| compound | space group | case | theory | result |
|---|---|---|---|---|
| orthorhombic PdF4 | Fdd2 | +1.6% biaxial strain in the (001) plane | optB88-vdW | strain-induced change in total energy 1.954 meV per atom; average of the two in-plane principal stresses (tension taken as positive) 1.615 GPa |
| monoclinic Sn3Ge5 | Cm | +3% biaxial strain in the (001) plane, other dimensions held | HSE06 | strain-induced change in total energy 19.88 meV per atom; average of the two in-plane principal stresses (tension taken as positive) 3.636 GPa |
| trigonal Nb2SrBa3O9 | P-3m1 | +2% uniaxial strain along [11-20] | r²SCAN | strain-induced change in total energy 2.929 meV per atom; uniaxial stress σ (positive in tension) 2.975 GPa |
| α-cristobalite GeO2 | P4_12_12 | +3% biaxial strain in the (110) plane | BLYP | strain-induced change in total energy 3.168 meV per atom; average of the two in-plane principal stresses (tension taken as positive) 1.214 GPa |
| monoclinic YLaRbKTe4 | P2/m | +1.6% biaxial strain in the (001) plane, other dimensions held | SOGGA | strain-induced change in total energy 3.790 meV per atom; average of the two in-plane principal stresses (tension taken as positive) 1.033 GPa |
| tetragonal NiCo2RuSi8 | P4/mmm | +2% biaxial strain in the (001) plane | PET-OMat-S (machine-learned potential) | strain-induced change in total energy 6.475 meV per atom; average of the two in-plane principal stresses (tension taken as positive) 3.755 GPa |
| tetragonal CaSrO2 | I4_1/amd | -3% uniaxial strain along [110] | rigid-ion Morse (force field) | strain-induced change in total energy 4.698 meV per atom; uniaxial stress σ (positive in tension) -3.264 GPa |
| rhombohedral AuScO2 | R-3m | +3% biaxial strain in the (0001) plane | MACE-MPA-0+D3(BJ) (machine-learned potential) | strain-induced change in total energy 13.34 meV per atom; average of the two in-plane principal stresses (tension taken as positive) 5.001 GPa |